{"compound": "Si–O bond cleavage by H2O in the PSG cluster model SiF3-OPO(OH)2 in aqueous solution", "system": "in neat water with 3 additional explicit waters, associative route", "method": "r2SCAN-D4/SMD//B3LYP-D4", "remark": "this method missed its lab check", "relative free energy of the product complex (PC) at 25 °C, with the sum of the isolated reactants set to zero [kJ/mol]": -45.3}